amorphous InGaZnO4, O atom (bonded to 3 Ga and 1 Zn; 3.19 Å from the defect) at an O vacancy holding one H (charge -1; as H on metal; the missing O was bonded to 2 In and 1 Zn; nearest metals In at 2.0 Å, In at 2.1 Å, Zn at 2.4 Å, Ga at 2.8 Å and Ga at 2.9 Å) by r²SCAN (remark: such values missed their lab check; a learned potential made the glass; metals trap two of the electrons, and in HSE06 such forms are almost never as stable as charge +1) -> ¹⁷O quadrupolar coupling constant C_Q 3.40 MHz, EFG tensor asymmetry 0.82